First-principles data

Ag$_{2}$HgGeS$_{3}$Te [Cm, no. 8] by hybrid DFT (HSE06) => volume 25.3 A^3/atom
TaTi2Mo3 [P4/mmm] by DFT (r2SCAN) => volume 16.1 A^3/atom